Calculated properties

Q: What does vdW-DF-C09 give for BaRhGe3 in I4mm?
A: The electronic DOS in a window of about ±0.2 eV centered on the Fermi energy is 0.383 states/eV per atom.

Task: estimate the HSE06 result for tetragonal Zr3CoZn2 in P4/mmm (remark: not the ground state; doubtful).
Answer: electronic DOS in a window of about ±0.2 eV centered on the Fermi energy 0.341 states/eV per atom

Q: What does PBEsol give for ZnRh2NiC in P4/mmm?
A: The electronic DOS in a window of about ±0.2 eV centered on the Fermi energy is 0.245 states/eV per atom, the G_VRH is 100.0 GPa, the isotropic Young's modulus in the Voigt–Reuss–Hill (VRH) scheme is 263.5 GPa, the C11 is 453.1 GPa, the C12 is 152.2 GPa and the C13 is 139.8 GPa.

Task: estimate the LAK result for YAu2As2 in P-3m1.
Answer: electronic DOS in a window of about ±0.2 eV centered on the Fermi energy 0.343 states/eV per atom

Task: estimate the BLYP result for Mg3HfPd4 in P4/mmm.
Answer: electronic DOS in a window of about ±0.2 eV centered on the Fermi energy 0.494 states/eV per atom

Task: estimate the r2SCAN result for orthorhombic WRuCu2 in Ama2 (remark: doubtful).
Answer: electronic DOS in a window of about ±0.2 eV centered on the Fermi energy 0.634 states/eV per atom

Q: What does PBEsol give for rhombohedral V3GaO6 in R3 (at the lattice parameters of ScV3O6)?
A: The electronic DOS in a window of about ±0.2 eV centered on the Fermi energy is 0.743 states/eV per atom, the spin polarisation near the Fermi level is 99.71 % and the max. atomic spin moment m_s is 1.633 Bohr magnetons.

Task: estimate the optB86b-vdW result for AgAl2B6 in P6/mmm.
Answer: electronic DOS in a window of about ±0.2 eV centered on the Fermi energy 0.186 states/eV per atom